First-principles data

Formula & Case & Method & Remark & Ga 2p3/2 BE (vs. E_vac of the adsorbate-free surface, one-point calibration to experiment) [eV] \\
\hline
bare a-InGaZnO₄ & surface Ga atom (bonded to 3 O, and to Cl of the adsorbate; 1.9 Å below the adsorbate-free surface's top heavy atom) beside reacted BCl3 (split into BCl2 (on O and Zn) and Cl (on Ga)), coverage 0.86 per nm² & HSE06 ΔSCF on r2SCAN+rVV10 geometries & its lab check passed, but had no case like this; one small patch, and a learned potential made the glass; its calibration, in a metal, may not carry over; other products may be lower & 1123.44 \\